Within r²SCAN+rVV10, the (010) face of La3SbS6 (Cmc21, no. 36) (outermost layer Sb, subsurface 2 S, S and 3 La) is found to have a shift of the outer Sb atoms toward the vacuum, relative to the slab midplane of -1.34 Å. Within r²SCAN, the (10-10) face of AlZrPt2 (P63/mmc, no. 194) (outermost layer a half layer of Al, subsurface Pt2Zr) is found to have a shift of the outer Al atoms toward the vacuum, relative to the slab midplane of -0.13 Å. The (100) face of Ag2Ba5 (C2/c, no. 15) (outermost layer Ba, subsurface Ag) was studied in r²SCAN, where its shift of the outer Ba atoms toward the vacuum, relative to the slab midplane equals -0.23 Å. Within r²SCAN, the (20-21) face of CoLa2Si3 (P6/mmm, no. 191) (outermost layer CoSi3, subsurface 4 La) is found to have a shift of the outer Si atoms toward the vacuum, relative to the slab midplane of -0.14 Å and a shift of the outer Co atoms toward the vacuum, relative to the slab midplane of -0.87 Å. The (101) face of ordered W0.5Mo0.5 (P4/nmm, no. 129) (outermost layer a half layer of Mo, subsurface WMo) was studied in r²SCAN, where its shift of the outer Mo atoms toward the vacuum, relative to the slab midplane equals -0.28 Å. The (112) face of MnTaP (Pnma, no. 62) (outermost layer MnP2, subsurface Ta) was studied in r²SCAN, where its shift of the outer P atoms toward the vacuum, relative to the slab midplane equals 0.07 Å and its shift of the outer Mn atoms toward the vacuum, relative to the slab midplane equals -0.03 Å. Within r²SCAN, the (11-2) face of BaCrP2O8 (C2/m, no. 12) (outermost layer O, subsurface O and 2 O) is found to have a shift of the outer O atoms toward the vacuum, relative to the slab midplane of -0.16 Å. Within r²SCAN, the (010) face of bismuth pyrotitanate (C2/m, no. 12) (outermost layer Bi, subsurface 2 O) is found to have a shift of the outer Bi atoms toward the vacuum, relative to the slab midplane of -0.16 Å. The (0001) face of Eu2PI (R-3m, no. 166) (outermost layer a half layer of I, subsurface Eu) was studied in r²SCAN+rVV10, where its shift of the outer I atoms toward the vacuum, relative to the slab midplane equals -0.08 Å. Within r²SCAN, the (001) face of ZrCu2Na2S4 (C2/m, no. 12) (outermost layer Na, subsurface S) is found to have a shift of the outer Na atoms toward the vacuum, relative to the slab midplane of -0.48 Å. Within r²SCAN, the (001) surface of LaPd2Si2 (I4/mmm) (ending in half a plane of La over Si) is found to have a shift of the outer La atoms toward the vacuum, relative to the slab midplane of -0.24 Å. The (011) face of Ni2Fe3 (Immm, no. 71) (outermost layer Ni, subsurface Fe) was studied in r²SCAN, where its shift of the outer Ni atoms toward the vacuum, relative to the slab midplane equals -0.10 Å. The (11-20) face of ordered CdTe0.5Se0.5 (P3m1, no. 156) (outermost layer Cd2TeSe, subsurface Cd2TeSe) was studied in r²SCAN+rVV10, where its shift of the outer Te atoms toward the vacuum, relative to the slab midplane equals 0.43 Å and its shift of the outer Se atoms toward the vacuum, relative to the slab midplane equals -0.09 Å. The (331) surface of PuO2 (Fm-3m) (ending in O over Pu) was studied in r²SCAN, where its shift of the outer O atoms toward the vacuum, relative to the slab midplane equals -0.08 Å. Within r²SCAN, the (21-34) face of BiGd6O12 (R-3, no. 148) (outermost layer GdO3, subsurface Gd4BiO6) is found to have a shift of the outer O atoms toward the vacuum, relative to the slab midplane of -0.01 Å and a shift of the outer Gd atoms toward the vacuum, relative to the slab midplane of -0.20 Å. The (110) face of HfY4N5 (I4, no. 79) (outermost layer Y, subsurface N) was studied in r²SCAN, where its shift of the outer Y atoms toward the vacuum, relative to the slab midplane equals -0.11 Å.